harmonic transition-state theory on r2SCAN+rVV10//rev-vdW-DF2 run on Al(CH3)3* dissociation into Al(CH3)2* and CH3* on Cl-precovered Rh(211) (5.6 Cl/nm²), simulation cell of 1.07 nm² in the surface plane (remark: the same calculation in rev-vdW-DF2 missed its lab check on clean surfaces' barriers; a bond is so stretched that an adsorbate may be little more than its pieces; an adsorbed state may be short-lived; it may split as it lands; the saddle has no imaginary mode on a rigid slab; the layer rearranges into a higher form than its reference, and a lower one may exist; the slab's lower magnetic state isn't used; may be too fast, as any rise to the separated fragments isn't counted) finished: log10 of the forward rate constant in s⁻¹ (200 °C) = 12.1, log10 of the forward rate constant in s⁻¹ (300 °C) = 12.2, log10 of the forward rate constant in s⁻¹ (400 °C) = 12.3
harmonic transition-state theory on RPBE//rev-vdW-DF2 run on reaction Ru(Me-amd)2(CO)2* → Ru(Me-amd)2(CO)* + CO* on Ru(0001) precovered with 5.0 O per nm², 1.59 nm² cell, Me-amd: N,N'-dimethylacetamidinate (remark: may be too fast, as any rise to the separated fragments isn't counted; the reactant is unbound in this method, so this means little) finished: log10 of the forward rate constant in s⁻¹ (200 °C) = 8.4, log10 of the forward rate constant in s⁻¹ (300 °C) = 9.3, log10 of the forward rate constant in s⁻¹ (400 °C) = 9.9
harmonic transition-state theory on r2SCAN+rVV10//rev-vdW-DF2 run on reaction Ir(C2H4)2(acac)* → Ir(C2H4)2* + acac* on Ir(211) precovered with 7.7 CO per nm², 1.82 nm² cell, acac: acetylacetonate (remark: the same calculation in rev-vdW-DF2 missed its lab check on clean surfaces' barriers; the barrier may be too high, as the path starts above the reactants' lowest state; DFT didn't follow the whole path; may be too fast, as any rise to the separated fragments isn't counted) finished: log10 of the forward rate constant in s⁻¹ (200 °C) = 9.6, log10 of the forward rate constant in s⁻¹ (300 °C) = 10.2, log10 of the forward rate constant in s⁻¹ (400 °C) = 10.6, log10 of the reaction probability per collision from the gas (300 °C, if the layer doesn't block it) = 0.0